We ran CCSD(T)//ωB97X-D3(BJ) on gaseous IrBr(CO)3 (name: bromotricarbonyliridium) (remark: not checked against measurements) and found that its vertical IP is 9.16 eV, its adiabatic ionization energy (AIE) is 8.98 eV, its vertical EA is 1.25 eV, its AEA is 1.57 eV and its vertical electron detachment energy of the anion is 1.97 eV.

We ran HSE06+rVV10 on r2SCAN+rVV10 geometries on free-standing pristine monolayer h-BN, at 4% biaxial tension and found that its energy of the highest occupied state referenced to the vacuum level is -6.73 eV and its energy of the lowest unoccupied state referenced to the vacuum level is -1.08 eV.

We ran r2SCAN-D4/SMD//B3LYP-D4 on the aqueous oxidation of the Si-Si bond of Si(SiH3)2(OH)-SiH3 (a cluster model of silicon) by HOCl (3 further explicit waters, etchant at 1 mol/L, one-step oxidation) (remark: this method missed its lab check) and found that its Gibbs free energy of the reactant complex relative to the separated reactants at 25 °C is 20.8 kJ mol⁻¹, its Gibbs energy of the transition state relative to the separated reactants (2 Si-O bonds form, Si-Si breaks, O-Cl breaks and 2 H transfers, 25 °C) is 52.7 kJ/mol and its Gibbs free energy change from the separated reactants to the product complex at 25 °C is -433.0 kJ mol⁻¹.

When a 4-atom Pt cluster on bare TaC(100) (lowest form found, unreacted with the surface) is calculated with DFT-PBEsol (remark: the same calculation in r2SCAN+rVV10 missed its lab check), the energy released per atom when isolated adatoms aggregate into the cluster (positive if exothermic) is 0.54 eV, the energy to remove one atom from the cluster as an isolated adatom is 0.65 eV, the formation energy per atom with respect to bulk metal is 0.48 eV and the E_frag (2 + 2 atoms, fragments adsorbed) is 0.63 eV.

We ran r2SCAN molecular dynamics on the Al primary knock-on atom (PKA) in AlN (No. 186) (wurtzite structure, bonded to 4 N, 192-atom cell at 0 K, kicked along [-0.7 1 -0.3 0.12], 50° from pointing at a bonded neighbour, on a line that passes 0.8 Å from the Al atom 3.0 Å ahead) and found that its maximum excursion d_max of the primary knock-on atom (PKA) following a recoil of 11.9 eV is 1.87 Å, its maximum excursion d_max of the primary knock-on atom (PKA) following a recoil of 14.3 eV is 2.05 Å, its maximum excursion d_max of the primary knock-on atom (PKA) following a recoil of 17.2 eV is 2.22 Å, its maximum excursion d_max of the primary knock-on atom (PKA) following a recoil of 20.6 eV is 2.39 Å, its maximum excursion d_max of the primary knock-on atom (PKA) following a recoil of 24.8 eV is 2.60 Å and its maximum excursion d_max of the primary knock-on atom (PKA) following a recoil of 29.7 eV is 2.83 Å.

We ran DFT-HSE06 on the point defect N_i in zinc blende CdS and found that its N–S nearest-neighbour bond length for charge +1 is 1.57 Å and its N–S nearest-neighbour bond length for charge 0 is 1.66 Å.

When the point defect Mn_Ge in diamond-cubic Ge (No. 227) (net spin 4 μB at charge -1 and 5 μB at charge -2) is calculated with DFT-r2SCAN, the mass-weighted atomic displacement between the relaxed -1 and -2 charge states is 1.73 amu^½ Å and the largest atomic displacement between the -1 and -2 charge states is 0.06 Å.

When CHCHCHC adsorbed on the W(110) surface is calculated with rev-vdW-DF2 (remark: this method missed its lab check), the formation energy w.r.t. CH4(g) + H2(g) is 2.22 eV.

When the point defect Cr_Ga in ZnGaInO4 (No. 10) (with its cations ordered, net spin 2 μB at charge +1 and 3 μB at charge 0) is calculated with HISS, the mass-weighted atomic displacement between the relaxed +1 and 0 charge states is 2.96 amu^½ Å and the largest atomic displacement between the +1 and 0 charge states is 0.21 Å.

We ran scalar-relativistic MP2 on an isolated pair of neutral Mg and Cd atoms (lowest electronic state found, head-on collision, by centre-of-mass energy) (remark: not checked against measurements) and found that its minimum internuclear distance at a collision energy of 1000 eV is 0.518 Å and its minimum internuclear distance at a collision energy of 3000 eV is 0.3471 Å.

When an isolated pair of neutral Al and Re atoms (lowest electronic state found, spin-unrestricted) is calculated with scalar-relativistic r2SCAN, the expectation value of S² at a separation of 1.2 Å is 2.01, the expectation value of S² at a separation of 1.3 Å is 2.02, the expectation value of S² at a separation of 1.4 Å is 6.03, the expectation value of S² at a separation of 1.5 Å is 6.04, the expectation value of S² at a separation of 1.6 Å is 6.04 and the expectation value of S² at a separation of 1.8 Å is 6.07.

We ran HSE06 on r2SCAN geometries on an O atom (bonded to 3 In; 3.23 Å from the defect) at an O vacancy (charge 0; the missing O was bonded to 4 In; nearest metals In at 1.6 Å, In at 1.8 Å, In at 2.4 Å, In at 2.5 Å and In at 3.7 Å) in non-crystalline In2O3 (remark: such values missed their lab check; a learned potential made the glass) and found that its electric quadrupole coupling constant C_Q of the O-17 nucleus is 5.79 MHz.

We ran RPBE//rev-vdW-DF2 on the reaction Si3H8* + I* → SiH3SiH2SiH2* + HI* on Si-terminated tetragonal MoSi2(112) and found that its E_act vs. separately adsorbed reactants is 1.31 eV.

When the gas-phase dissociation GeCl3(dmae)⁻ (rearranged) → GeCl2(dmae)⁻ (rearranged) + Cl (dmae: 2-dimethylaminoethoxo) is calculated with ωB97M-V//ωB97X-D3(BJ) (remark: not checked against measurements), the reaction energy for dissociation at 0 K is 2.01 eV.

When a surface O atom (bonded to Si, and to Mg of the adsorbate; accepting an H bond from O; 0.2 Å below the adsorbate-free surface's top heavy atom) beside the adsorbed product of the step O-H* + O-Mg(C5H5)* → (O)2Mg* + CpH (earlier: MgCp2 binds at O-H and loses Cp as CpH) on OH-terminated amorphous SiO2 (4.1 OH nm⁻²) (coverage 0.69 per nm²) is calculated with r2SCAN ΔSCF on r2SCAN+rVV10 geometries (remark: its lab check passed, but had no case like this; one small patch, and a learned potential made the glass; the surface is metastable, as it has a lower form; the product may have lower forms), the O 1s BE (vs. E_vac of the adsorbate-free surface, one-point calibration to experiment) is 536.62 eV, the O 1s chemical shift referenced to the substrate's own O 1s line is -1.59 eV, the O 1s BE shift from the substrate line (initial-state part only) is -1.41 eV and the O 1s final-state shift vs. the substrate line is -0.18 eV.

When (cyclopentadienyl)tris(dimethylamido)hafnium adsorbed on a full inhibitor layer of CF3COOH (bound by CF3COOH + NH2* → C2O2F3* + NH3; 3.4 per nm²), less one molecule per cell, on a-Si3N4 with 4.3 NH2/nm² and 4.3 NH/nm² (1.16 nm² cell) is calculated with rev-vdW-DF2//r2SCAN+rVV10 (remark: not checked against measurements; one patch of a glass that a learned potential made; the slab has a lower form), the adsorption energy for molecular (undissociated) adsorption, negative if favourable is -0.89 eV.

When Al(N(CH3)3) adsorbed on Al-terminated Al3Ta(110) is calculated with optB88-vdW//rev-vdW-DF2 (remark: the same calculation in rev-vdW-DF2 missed its lab check), the ΔE_form (ref. Al(s), CH4(g), NH3(g), H2(g)) is 2.17 eV.

When the gas-phase reaction BiH2(NiPr2) → BiH2 + NiPr2 is calculated with PBE0-D3(BJ), the Bi-N internuclear distance to the outgoing ligand in the undissociated reactant is 2.136 Å, the cumulative Wiberg-Mayer bond order of the leaving ligand to the remaining fragment is 0.87, the relaxed force constant of the dissociating bond is 213 N/m, the QTAIM charge of the leaving ligand in the reactant is -0.46 e and the vertical bond dissociation energy, electronic energy only is 188 kJ mol⁻¹.

When the reaction Si-H + HF → Si-F + H2 of one molecule with one Si-H bond in amorphous hydrogenated silicon-rich nitride (SiN:H) with 13 atomic percent hydrogen (simulation cell Si52N56H16) (lowest found in a search over such bonds) is calculated with PBE0-D3(BJ) on r2SCAN+rVV10 geometries (remark: barely checked against measurements; the glass is a bond-switching model; probably about 0.2 eV too low, to judge by coupled cluster on molecules), the ΔE‡ (relative to the separated gas molecule and glass) is 0.66 eV.

When one Ru atom on a free-standing 1H-MoSe2 monolayer with an Se tetravacancy, two adjacent sites vacant in both the top and bottom faces is calculated with r2SCAN+rVV10 (remark: not checked against measurements; leaving the opening costs more), the through-plane migration barrier across the sheet from the deepest site is 1.05 eV.

When CF4 adsorbed on hydroxylated monoclinic HfO2(-111), with 2.3 terminal OH, 2.3 bridging OH and 2.3 H2O per nm² (coverage 0.76 per nm², intact) is calculated with RPBE-D3//r2SCAN+rVV10 (remark: not checked against measurements), the E_slab+ads − E_slab − E_ads,free is -0.12 eV.

We ran transition-state theory on r2SCAN+rVV10 on tetrakis(tert-butoxo)hafnium adsorbed on a full inhibitor layer of aniline (bound by aniline → C6H6N* + ½ H2; 1.9 per nm²) on clean (0001) facet of Ru (1.57 nm² cell) (remark: not checked against measurements; with estimated vibrations) and found that its Arrhenius activation energy of molecular desorption at 250 °C is 1.41 eV, its base-10 logarithm of the Arrhenius A factor for non-dissociative desorption in s⁻¹ at 250 °C is 22.1, its log10 of the molecular desorption rate constant in s⁻¹ at 150 °C is 5.3, its log10 of the molecular desorption rate constant in s⁻¹ at 250 °C is 8.5 and its log10 of the molecular desorption rate constant in s⁻¹ at 350 °C is 10.7.

When the Cl_C–H_i pair in 4H-SiC (No. 186) (4H polytype, charge -1, spin 1/2, on the hexagonal site of C, about C1 symmetry, nucleus: Si with 4 C at 1.88 to 1.89 Å, 2.65 Å from the atom with the most spin) is calculated with DFT-HSE06, the atomic spin population (Voronoi partitioning) is 0.057 electrons, the Ns↑ − Ns↓ in the atom's PAW sphere is 0.003 electrons, the spin-up minus spin-down p occupation in the atom's PAW sphere is 0.002 electrons and the d-projected spin magnetization within the atom's PAW sphere is 0.014 electrons.

When the gas-phase ion-pair formation e⁻ + Ti(C5Me5)(OMe)2 → Ti(OMe)2⁺ + C5Me5⁻ + e⁻ is calculated with PBE0-D3(BJ)//ωB97X-D3(BJ) (remark: not checked against measurements), the thermochemical reaction threshold ΔE(0 K) is 8.99 eV.